| compound | case | functional | remark | result |
|---|---|---|---|---|
| Si-site Mn at the commensurate B20 CoSi(001)/TiN(111) heterointerface, Ti-terminated on the TiN side | interfacial solute density of one atom per 1.15 nm², 6:15 surface cells in coincidence at 0°, TiN side strained by 1.5% and -2.4% | RPBE | not checked against measurements; an idealized interface, with no sites tried inside the TiN; the interface was relaxed in a higher electronic state | segregation energy from a substitutional site in bulk CoSi (negative if bound) (most stable site) -0.54 eV |
| Mn substituting for Co at the coincidence interface of B20 CoSi(001) with O-terminated α-quartz SiO2(0001) | one solute atom per 1.54 nm², matched at 8:7 surface cells, rotated by 0°, SiO2 strained by 2.9% and 1.8% | r²SCAN | not checked against measurements; an idealized interface, with no sites tried inside the SiO2; the partner has distorted; r2SCAN probably overstates its magnetism; the host has moments that may be an artifact; the interface was relaxed in a higher electronic state | segregation energy from a substitutional site in bulk CoSi (negative if bound) (most stable site) -1.13 eV |
| P on Co sites at the coincidence-matched interface of Ta-terminated WC-type TaN(0001) with B20 CoSi(001) | substituting on the most open Co site, one solute atom per 1.54 nm², matched at 8:21 surface cells, rotated by 0°, TaN strained by -0.5% and -1.5% | r²SCAN | not checked against measurements; an idealized interface, with no sites tried inside the TaN; r2SCAN probably overstates its magnetism; a lower, rearranged form isn't counted; the host has moments that may be an artifact; the interface was relaxed in a higher electronic state | segregation energy from a substitutional site in bulk CoSi (negative if bound) -2.30 eV |
| Si substituting for Co at the coincidence interface of B20 CoSi(001) with two sheets of graphene | substituting on the most compressed Co site, one antisite atom per 0.77 nm², matched at 4:15 surface cells, rotated by 15°, graphene strained by 0.8% and -3% | r2SCAN+rVV10 | not checked against measurements; an idealized interface, with no sites tried inside the graphene; r2SCAN probably overstates its magnetism; may not be fully relaxed; the host has moments that may be an artifact; the interface was relaxed in a higher electronic state; the antisite atom relaxes over 1 Å off that site | segregation energy from a substitutional site in bulk CoSi (negative if bound) -1.53 eV |